[ωB97M-V//ωB97X-D3(BJ)] the gas-phase dissociation WCl5(AsH3)⁺ → WCl5 + AsH3⁺ (remark: not checked against measurements; far from the other functionals): ΔE_diss(0 K) = 1.86 eV
[ωB97M-V//ωB97X-D3(BJ)] gaseous ZrCl(OiPr), name: chloro(isopropoxo)zirconium (remark: not checked against measurements; a ground state's spin is unsure): adiabatic ionization potential = 6.25 eV